First-principles data

[r2SCAN] V2GaC (space group P63/mmc), Se substituting for C, 1 in 8: density of electronic states g(E) within roughly 0.4 eV on either side of the Fermi level = 0.645 states/eV per atom